DFT results

r2SCAN run on rhombohedral La2CF (space group R-3m) finished: E_form = -1.67 eV per atom
r2SCAN run on monoclinic Fe3Mo5N8 (space group C2/m) finished: E_form = -0.43 eV per atom